monoclinic NaDyNiWO6 (P21) / r2SCAN+U (remark: 4f levels left out) / spontaneous polarization: 19.9 μC cm⁻² / upper limit of the energy barrier to polarisation reversal: 36.4 meV atom⁻¹ / upper bound to the double-well depth of the polar distortion: 36.4 meV atom⁻¹ / upper bound on the ideal switching field: 40.0 MV/cm / total-energy difference E(nonpolar reference) − E(polar): 36.4 meV atom⁻¹
Ba4Sb2O (I4mm) / r2SCAN+rVV10 / spontaneous polarization: 8.9 μC cm⁻² / upper limit of the energy barrier to polarisation reversal: 3.7 meV atom⁻¹ / upper bound to the double-well depth of the polar distortion: 3.7 meV atom⁻¹ / upper bound on the ideal switching field: 2.9 MV/cm / total-energy difference E(nonpolar reference) − E(polar): 3.7 meV atom⁻¹
tetragonal ordered PbZr0.5Ti0.5O3 (I4mm) / DFT-r2SCAN / spontaneous polarization: 82.0 μC cm⁻² / upper limit of the energy barrier to polarisation reversal: 24.1 meV atom⁻¹ / upper bound to the double-well depth of the polar distortion: 24.1 meV atom⁻¹ / upper bound on the ideal switching field: 5.4 MV/cm / total-energy difference E(nonpolar reference) − E(polar): 24.1 meV atom⁻¹; vs measured: PbZr0.5Ti0.5O3 (alloy): spontaneous polarisation 35.7 μC/cm² (film, on platinum, annealed at 700 C)
tetragonal SrMg2V2O8 (I41cd) / DFT-r2SCAN / spontaneous polarization: 7.9 μC cm⁻² / upper limit of the energy barrier to polarisation reversal: 1.0 meV atom⁻¹ / upper bound to the double-well depth of the polar distortion: 1.0 meV atom⁻¹ / upper bound on the ideal switching field: 2.7 MV/cm / total-energy difference E(nonpolar reference) − E(polar): 1.0 meV atom⁻¹
hexagonal BaSr2In6O12 (P-6) / DFT-r2SCAN / spontaneous polarization: 0.0 μC cm⁻²
Nd3WO6(BO3) (P63) / DFT-r2SCAN (remark: 4f levels left out) / spontaneous polarization: 44.6 μC cm⁻² / upper limit of the energy barrier to polarisation reversal: 32.7 meV atom⁻¹ / upper bound to the double-well depth of the polar distortion: 32.7 meV atom⁻¹ / upper bound on the ideal switching field: 19.3 MV/cm / total-energy difference E(nonpolar reference) − E(polar): 32.7 meV atom⁻¹
Pb3TiO6 (Cmc21) / DFT-r2SCAN / spontaneous polarization: 14.5 μC cm⁻² / upper limit of the energy barrier to polarisation reversal: 31.5 meV atom⁻¹ / upper bound to the double-well depth of the polar distortion: -22.7 meV atom⁻¹ / upper bound on the ideal switching field: 144 MV/cm / total-energy difference E(nonpolar reference) − E(polar): 31.5 meV atom⁻¹
orthorhombic TiVO4 (Pmn21) / r2SCAN+U / spontaneous polarization: 8.9 μC cm⁻² / upper limit of the energy barrier to polarisation reversal: 16.6 meV atom⁻¹